First-principles data

Formula	Symmetry	Theory	Mixing energy relative to PbMg2I6 and PbMg2Br6 in the R3m structure [meV per atom]
Br3I3Mg2Pb	Pm	PBEsol+D3(BJ)	9.840